Simulation summary

Within r²SCAN, the (010) face of Y3BiO7 [P-1, triclinic] (terminated by 3 O, with Y beneath and, on the other side, O-terminated, with O and 2 O beneath) is found to have a mean surface energy of 1.04 J/m², a filled surface states above valence top of 0.41 eV, an empty surface states below conduction bottom of 0.87 eV and a mean tensile surface stress averaged over directions of 2.0 N/m.
Within r2SCAN with HSE06 band edges, antimony replacing selenium in RuPSe [P2_1/c, monoclinic] (at the allowed chemical potentials that minimize its formation energy) (remark: further charges may be stable) is found to have a formation energy with Fermi level in mid gap of 1.07 eV.
Within r2SCAN+rVV10, ZrTe2S6 [C2/m, monoclinic] is found to have a layer ionisation energy of 6.16 eV, a layer electron affinity of 4.90 eV, a layer thickness between outermost nuclei of 3.04 Å, a layer strain when freed of 0.0 %, a layer spacing in the crystal of 5.95 Å and a shortest contact between layers of 3.63 Å.
Within HSE, a native zinc interstitial in CdZn3O4 [Pmn2_1, orthorhombic] (remark: further charges may be stable) is found to have a transition level above valence band (+2/+1) of 1.89 eV, a transition level below conduction band (+2/+1) of 0.09 eV, a transition level above valence band (+1/0) of 1.96 eV and a transition level below conduction band (+1/0) of 0.02 eV.
Within r²SCAN, the (101) face of MgHfRhIn [P4mm, tetragonal] (Rh-terminated, with Hf beneath) is found to have a work function of 3.9 eV.
Cu at infinite dilution in SrNiSn3 [I4mm, tetragonal] was studied in r²SCAN (remark: it replaces Ni), where its heat of solution at saturation equals 0.16 eV and its change of volume equals 6.2 Å³ per solute atom.
Diffusion of interstitial nickel in BN (boron nitride) [F-43m, cubic] (zinc-blende, charge state 0) was studied in r²SCAN, where its migration barrier (in all three dimensions) equals 1.31 eV.
A vacancy on the cadmium sublattice in CdBe2Se3 [Fdd2, orthorhombic] was studied in r2SCAN with HSE06 band edges (remark: further charges may be stable), where its unpaired electrons (charge +2) equals 0.00, its unpaired electrons (charge 0) equals 0.00, its unpaired electrons (charge -1) equals 1 and its unpaired electrons (charge -2) equals 0.00.